First-principles data

We ran r2SCAN meta-GGA on Rh on Al's site in YAl3N4 [Cm] (an ordered alloy, on the 2a site with 4 N neighbours at a mean 1.95 Å) and found that its nearest-neighbor Rh-N distance (charge state +2) is 1.81 angstrom, its Δr(Rh) from the lattice site, q = +2 is 0.57 angstrom, its nearest-neighbor Rh-N distance (charge state +1) is 1.91 angstrom and its Δr(Rh) from the lattice site, q = +1 is 0.12 angstrom.